DFT results

Calculations on the (110) face of NH4At (P-43m) (9.2 Å film) with HSE06 yield a film thickness measured between the outermost atomic centers of 7.677 Å and a shortest interatomic distance of 1.017 Å.